Crystal & Symmetry & Case & Theory & a-axis length [Å] & b lattice parameter [Å] & c [Å] & Density [g/cm3] & Nearest-neighbor distance averaged over all atoms [Å] & Smallest first-neighbour distance of tellurium [Å] \\
\hline
TaW$_{3}$Se$_{5}$Te$_{3}$ & Pm & uniaxially strained by +0.75% along [100] & PBE+D3(BJ) & 5.924 & 3.392 & 13.12 & 9.508 & 2.594 & 2.722 \\